Calculated properties

Compound & System & Method & Remark & Result \\
\hline
polar orthorhombic Hf$_{0.5}$Zr$_{0.5}$O$_{2}$ (space group 29) with cation-site Pr at 6.25% and compensating O vacancies on 1.56% of the O sublattice & fully relaxed Hf$_{15}$Zr$_{15}$Pr$_{2}$O$_{63}$ supercell, one special quasi-random structure & r2SCAN+rVV10 & - & effective coordination of Pr atoms 6.5; mean bond length around Pr 2.363 Å; effective coordination of Hf atoms 6.7; mean bond length around Hf 2.132 Å; effective coordination of Zr atoms 6.6; mean bond length around Zr 2.141 Å \\
P42/nmc-phase Hf$_{0.5}$Zr$_{0.5}$O$_{2}$ whose cation sites are 18.8% Pr and whose O sites are 4.69% vacant, the vacancies compensating the dopant & fully relaxed Hf$_{13}$Zr$_{13}$Pr$_{6}$O$_{61}$ supercell, one special quasi-random structure & r2SCAN+rVV10 & the tetragonal cell is distorted, and is tetragonal only on average; nearer to cubic than to tetragonal & effective coordination of Pr atoms 7.4; mean bond length around Pr 2.419 Å; effective coordination of Hf atoms 6.6; mean bond length around Hf 2.130 Å; effective coordination of Zr atoms 6.5; mean bond length around Zr 2.153 Å \\
non-polar orthorhombic (Pbcn) HfO2 with Pr on 12.5% of the cation sites and compensating vacancies on 3.12% of the O sites & stress-free, one quasi-random Hf28Pr4O62 cell & r2SCAN+rVV10 & - & effective coordination of Pr atoms 6.5; mean bond length around Pr 2.370 Å; effective coordination of Hf atoms 5.8; mean bond length around Hf 2.089 Å; effective coordination of O atoms 2.9; mean bond length around O 2.106 Å \\